* previously adsorbate-free (10-10) face of AlN loaded with 4.3 HCl per square nanometer, surface area of 0.93 nm² per cell: r2SCAN+rVV10 (remark: from a provisional projection) mean ICOHP of the intact back bonds to N before the modification (surface Al bonded to 1 Cl of the added atoms) -6.41 eV, mean ICOHP of the intact back bonds to N after the modification (surface Al bonded to 1 Cl of the added atoms) -5.40 eV